DFT results

LiLa2CuO2S2 in P-4m2, +0.8% (100) biaxial strain by SevenNet-0 (machine-learned potential) => volume per atom 17 Å3/atom
Ca3GaO in Pm-3m by PBEsol => volume per atom 21 Å3/atom